Relaxed structures from a DFT study of a vacancy of O next to a vacancy of O in Al2O3 (C2/m); on the O site with 3 Al at a mean 1.83 Å and the O site with 3 Al at a mean 1.79 Å

They can include metastable forms, forms that only their symmetry keeps from distorting, and reference structures, such as a clean host or a free molecule. Many lattices were held, and may come from another functional. Learned potentials proposed many of the starting structures, and made any amorphous part.

A supercell with the defect (76 Al and 112 O atoms, charge +1, net moment 1 μB), relaxed in HSE06:
188
Lattice="1.3533 11.64 -5.4554 -10.4556 5.82 -5.4297 3.1978 7.275 10.8979" pbc="T T T"
Al -8.418 14.549 -9.27
Al -8.428 17.462 -9.271
O -8.029 11.634 -7.566
O -8.025 14.547 -7.563
O -8.042 17.462 -7.56
Al -5.217 13.043 -7.049
Al -5.214 15.983 -7.048
O -4.305 11.559 -6.772
O -4.291 14.516 -6.759
Al -8.34 10.185 -6.424
Al -8.338 13.089 -6.43
Al -2.452 14.536 -6.441
Al -8.336 15.999 -6.428
O -6.513 10.175 -5.801
O -0.615 11.619 -5.829
O -6.507 13.084 -5.799
O -6.509 16.006 -5.798
O -6.513 18.919 -5.798
O -8.509 8.729 -5.061
O -2.589 10.148 -5.098
O -8.498 11.635 -5.066
O -2.601 13.077 -5.076
O -8.495 14.548 -5.067
O -2.596 15.996 -5.075
Al -0.731 10.187 -4.452
Al -0.764 13.092 -4.463
Al -6.659 5.827 -4.435
Al -6.679 8.729 -4.439
Al -6.658 11.636 -4.448
Al -6.662 14.547 -4.44
Al -6.664 17.46 -4.437
Al -6.664 20.371 -4.44
O -4.809 8.723 -4.197
O 1.098 10.184 -4.13
O -4.812 11.642 -4.113
O 1.075 13.089 -4.129
O -4.819 14.552 -4.101
O -4.819 17.461 -4.106
Al -3.89 10.179 -3.853
Al -3.882 7.273 -3.838
Al -3.884 13.098 -3.817
Al -3.882 16.006 -3.818
O -6.966 4.37 -3.302
O -6.969 7.279 -3.293
O -1.054 8.726 -3.329
O -6.961 10.183 -3.304
O -1.073 11.631 -3.332
O -6.972 13.092 -3.303
O -1.08 14.544 -3.31
O -6.976 16.006 -3.301
O -6.977 18.92 -3.299
O -6.97 21.828 -3.301
O -3.491 4.351 -2.12
O -3.487 7.271 -2.134
O -3.493 10.167 -2.145
O -3.482 13.098 -2.1
O -3.482 15.998 -2.1
O -3.475 18.925 -2.137
Al -0.663 5.814 -1.613
Al -6.57 7.265 -1.589
Al -0.659 8.72 -1.617
Al -6.573 10.179 -1.596
Al -0.642 11.627 -1.639
Al -6.578 13.094 -1.598
Al -0.669 14.553 -1.606
Al -6.576 16.005 -1.596
Al -0.648 17.48 -1.64
Al -6.564 18.917 -1.596
Al -6.515 21.83 -1.61
O 0.271 4.359 -1.327
O -5.637 5.807 -1.303
O 0.273 7.267 -1.327
O -5.633 8.725 -1.314
O 0.276 10.175 -1.329
O -5.637 11.64 -1.303
O 0.255 13.094 -1.307
O -5.642 14.549 -1.293
O 0.254 16.012 -1.308
O -5.632 17.457 -1.304
O -5.614 20.364 -1.314
Al -3.796 5.81 -0.991
Al -3.794 8.716 -0.996
Al -3.805 11.611 -1.017
Al 2.111 13.094 -0.995
Al -3.812 14.55 -0.964
Al -3.797 17.488 -1.012
Al -3.778 20.381 -0.995
O -1.966 2.897 -0.361
O -1.962 5.814 -0.372
O -1.958 8.727 -0.372
O -1.954 11.62 -0.402
O -7.873 13.095 -0.35
O -1.954 17.475 -0.4
O -7.869 10.185 -0.349
O -1.946 14.548 -0.286
O -3.945 7.275 0.366
O -3.94 10.192 0.364
O 1.952 11.647 0.369
O -3.916 13.121 0.416
O 1.946 14.554 0.373
O -3.919 15.978 0.42
O -3.938 18.914 0.363
O -3.936 21.83 0.371
Al -2.077 12.979 0.88
Al -2.089 16.125 0.905
Al -2.119 4.358 0.995
Al -2.111 7.267 0.989
Al -2.111 10.151 0.997
Al -8.021 11.641 1.011
Al -2.109 18.959 0.996
O -0.28 4.364 1.326
O -0.271 7.275 1.319
O -6.172 8.737 1.331
O -0.272 10.187 1.314
O -6.173 11.645 1.333
O -0.298 13.106 1.338
O -6.182 14.55 1.337
O -0.306 16.002 1.34
O -6.172 17.462 1.331
O -0.267 18.917 1.314
O -6.155 20.367 1.336
Al 0.653 2.908 1.614
Al 0.663 5.818 1.607
Al -5.237 7.28 1.614
Al 0.667 8.729 1.606
Al -5.234 10.19 1.617
Al 0.662 11.64 1.613
Al -5.246 13.098 1.635
Al 0.654 14.556 1.609
Al -5.252 16.005 1.637
Al 0.654 17.462 1.606
Al -5.223 18.91 1.624
O -2.426 5.818 2.123
O -2.423 8.725 2.133
O -2.408 11.646 2.111
O -2.413 17.489 2.096
O -2.419 20.379 2.138
O 1.05 2.911 3.325
O 1.053 5.823 3.32
O 1.06 8.745 3.316
O -4.827 10.196 3.324
O 1.05 11.667 3.318
O -4.809 13.111 3.33
O 1.024 14.588 3.325
O -4.826 15.997 3.334
O 1.014 17.417 3.324
O 1.049 20.347 3.323
Al -2.013 8.758 3.84
Al -2.027 11.698 3.831
Al -2.023 17.325 3.815
Al -1.998 14.703 3.904
O -1.084 7.296 4.126
O -1.094 10.228 4.119
O -6.966 11.656 4.138
O -1.107 13.176 4.108
O -6.988 14.55 4.143
Al 0.755 7.286 4.449
Al 0.755 4.369 4.455
Al 0.748 10.2 4.451
Al -5.129 11.651 4.471
Al 0.743 13.108 4.458
Al -5.145 14.551 4.481
Al 0.896 16.005 4.488
Al 0.73 18.901 4.457
O -3.305 8.739 5.09
O 2.584 10.198 5.078
O -3.305 11.653 5.092
O 2.589 13.114 5.073
O -3.321 14.547 5.128
O 2.649 16.005 5.077
O 0.594 5.813 5.823
O 0.6 8.739 5.814
O 0.598 11.661 5.812
O -5.298 13.097 5.833
O 0.607 14.58 5.799
Al 2.428 8.732 6.443
Al 2.436 11.64 6.439
Al -3.459 10.199 6.459
Al 2.47 14.539 6.454
O -1.619 10.185 6.776
O -1.614 13.095 6.772
Al -0.687 8.731 7.067
Al -0.688 11.638 7.07
O 2.116 7.273 7.58
O 2.122 10.188 7.578
O 2.128 13.096 7.575
Al 2.531 7.278 9.285
Al 2.527 10.183 9.287
